Calculated properties

Crystal & Space group & Theory & Result \\
\hline
Lu6IrO12 & R-3 & r2SCAN & phonon free energy at 50 K 61 meV/atom; phonon free energy at 100 K 58 meV/atom; phonon free energy at 200 K 47 meV/atom; phonon free energy at 298 K 29 meV/atom; phonon free energy at 600 K -66 meV/atom; phonon free energy at 1000 K -248 meV/atom \\
Ca2AlF7 & Pnma & r2SCAN & wavenumber of the most intense infrared band 546 cm-1; band strength A of the most intense IR absorption 535 km/mol; IR intensity summed over all modes 3070 km/mol; highest polar longitudinal optical phonon frequency 705 cm-1 \\